Simulation summary

crystal & space group & method & result \\
\hline
orthorhombic Y4PdSn8 & Pmm2 & r²SCAN & bare intraband plasma frequency ħω_p 3.84 eV; lowest of the three principal unscreened plasma energies 2.21 eV; lowest bulk plasmon energy 13.61 eV; quasi-static Q_LSPR (−ε1/ε2) at 633 nm 0.06; αs (opaque sample) 40 %; visible light transmittance of a 10 nm film 23 % \\
Ta2TeSe2 & C2/m & r2SCAN+rVV10 & bare intraband plasma frequency ħω_p 1.70 eV; lowest of the three principal unscreened plasma energies 1.31 eV; lowest bulk plasmon energy 20.13 eV; αs (opaque sample) 63 %; visible light transmittance of a 10 nm film 41 %; width of the energy range where the principal components of Re ε differ in sign 0.00 eV \\